Within DFT-PBEsol, K2Pt8P (Amm2) is found to have a bulk modulus of 155 GPa.
Within DFT-r2SCAN, Ca₂FO₁₂Pb₃V₃ (P6₃/m) (NSP calculation) is found to have a bulk modulus of 66 GPa.
Experiment gives O2Pb (P42/mnm) a bulk modulus of 170 GPa. Within DFT-r2SCAN, O₂Pb (P3̄m1) is found to have a bulk modulus of 48 GPa.
AlAu₂Ti (Fm3̄m) was studied in DFT-r2SCAN, where its bulk modulus equals 157 GPa.
Within DFT-r2SCAN, Ag₇Ga₈MoS₁₂Te₄ (P1) is found to have a bulk modulus of 57 GPa.
As₂Ga₃In₂Sb₃ (Imm2) was studied in r²SCAN+rVV10, where its bulk modulus equals 57 GPa.
Ta3PtGe2C (Fd-3m) was studied in DFT-r2SCAN, where its bulk modulus equals 227 GPa.
Bi₂Cu₂O₄Pb₂SeTe (P4/nmm) was studied in r²SCAN+rVV10, where its bulk modulus equals 51 GPa.
Within DFT-r2SCAN, Fe₇Pd₃ (P1̄) is found to have a bulk modulus of 175 GPa.
Within DFT-r2SCAN, CTiVZn (P6₃mc) is found to have a bulk modulus of 150 GPa.
CDy₂F₂ (P3̄m1) was studied in DFT-r2SCAN, where its bulk modulus equals 131 GPa.
Within DFT-r2SCAN, Mo₃S₄Zn (P1) is found to have a bulk modulus of 88 GPa.
Within DFT-r2SCAN, Au₁₂Cu₃Pt₄ (P6₃/m) is found to have a bulk modulus of 173 GPa.
Au₃LuO₆ (P3̄m1) was studied in DFT-r2SCAN, where its bulk modulus equals 49 GPa.
GdLu₇Mo₁₂O₄₈ (P1) was studied in DFT-r2SCAN, where its bulk modulus equals 84 GPa.
Within DFT-r2SCAN, Co₁₆Ge₁₂MoNb₁₅Si₄ (I4̄3m) is found to have a bulk modulus of 199 GPa.
Within DFT-r2SCAN, Ti4WC5 (I4/m) is found to have a bulk modulus of 292 GPa.
Within DFT-r2SCAN, CaIr (I41/amd) is found to have a bulk modulus of 88 GPa.
Within DFT-r2SCAN, Dy₂GaRu₂Si₃ (Amm2) is found to have a bulk modulus of 129 GPa.
Hf₂K₂O₇Sn (Pnma) was studied in DFT-r2SCAN, where its bulk modulus equals 95 GPa.
Within r²SCAN+rVV10, BaO₄Sr₃ (Pm3̄m) is found to have a bulk modulus of 91 GPa.
β-AlLi₅O₄ was studied in DFT-r2SCAN, where its bulk modulus equals 87 GPa.
Within DFT-r2SCAN, orthorhombic Ba₂Cu₃LaO₇ is found to have a bulk modulus of 125 GPa.
Na₂O₉Ti₄ (P3̄c1) was studied in DFT-PBEsol, where its bulk modulus equals 105 GPa.